[r2SCAN meta-GGA] N on O's site near the interface of amorphous Al2O3 on β-Ga2O3(-201), 1.1 Å inside β-phase Ga2O3 from interface #1 (remark: one site in one model; shallow levels aren't counted): stable charge with the Fermi level at the VBM of β-Ga2O3 = 1 e, stable charge with the Fermi level at the CBM of β-Ga2O3 = -1 e
[HSE06 hybrid DFT] an O vacancy near the interface of amorphous SiO2 on β-Ga2O3(010), 0.8 Å into the β-Ga2O3 from interface 1, at a site bonded to 2 Ga + 1 Si (remark: one site in one model; shallow levels aren't counted; includes a wider rearrangement of the stack): stable charge with the Fermi level at the VBM of β-Ga2O3 = 2 e, stable charge with the Fermi level at the CBM of β-Ga2O3 = 0.00 e